Computed values

Ag2GaTe2Br (I-4m2), element: Ag by r2SCAN -> lowest r2SCAN phonon frequency among zone-center optical and cell-doubling modes 15 cm⁻¹
BaHgAsH (P3m1, no. 156) by r2SCAN -> lowest r2SCAN phonon frequency among zone-center optical and cell-doubling modes 35 cm⁻¹
KNbS2 (P63/mmc) by r2SCAN -> lowest r2SCAN phonon frequency among zone-center optical and cell-doubling modes 34 cm⁻¹
CsBaBi (Pnma, no. 62), element: Ba by r2SCAN -> lowest r2SCAN phonon frequency among zone-center optical and cell-doubling modes 18 cm⁻¹